First-principles data

hexagonal Cu₂InSb in P-6m2, (11-20) facet, 10.5 Å thick; AM05; density of states within about 0.2 eV of the Fermi energy 0.410 states/eV per atom
Sr4Hf2ZrSnO12 in P2/m; r2SCAN meta-GGA (remark: doubtful: it includes the strain energy of another functional's geometry); heat of formation -3.4 eV atom⁻¹
Sc2Sb2Se2STe3, sheet; GGA-PBEsol (remark: doubtful); ionization energy 5.4 eV
Nowotny–Juza lithium zinc phosphide, Ni_Li defect, 1/16 substitution; r2SCAN meta-GGA; a 5.688 Å; ⟨d⟩ from the doped site to its 4 NNs 2.399 Å; relative change in volume per atom -0.807 %